Within r2SCAN+rVV10, initially bare wurtzite ZnO(10-10), after replacing 4.5 O per nm² by 2 Br each (1.34 nm² cell) (remark: a rebuilt layer, which a real surface needn't reach; from a provisional projection) is found to have an average Br–Zn ICOHP of added Br bonded to 2 Zn of -1.75 eV and a mean BO(Br–Zn) by ICOBI, added Br bonded to 2 Zn of 0.28.

Within r2SCAN+rVV10, HBr/a-InGaZnO4 (coverage 1.7 nm⁻², clean starting surface) (cell area 1.16 nm²) (remark: a rebuilt layer, which a real surface needn't reach; from a provisional projection; one patch of a glass that a learned potential made) is found to have an average Br–Zn ICOHP of added Br bonded to 2 Zn of -1.63 eV and a mean BO(Br–Zn) by ICOBI, added Br bonded to 2 Zn of 0.27.